First-principles data

Sc5InYN7 in Cm, No. 8, -2% biaxial strain in the (001) plane; PET-OMAD-S (machine-learned potential); E_strain: 12.76 meV per atom; average in-plane stress (σxx + σyy)/2 (tensile > 0): -8.952 GPa
MoSeTe in P-3m1, -3.6% biaxial strain in the (0001) plane; LDA; E_strain: 38.51 meV per atom; average in-plane stress (σxx + σyy)/2 (tensile > 0): -8.259 GPa
MoHfN2 in P-6m2, No. 187, +4.5% shear strain between [11-20] and [1-100]; PBEsol (remark: doubtful); E_strain: 3.077 meV per atom
HfSn2GeSi2N8 in Cm, No. 8, -1.6% uniaxial strain along [001]; SevenNet-0+D3(BJ) (machine-learned potential); E_strain: 2.614 meV per atom; σ_uniaxial (tensile > 0): -4.795 GPa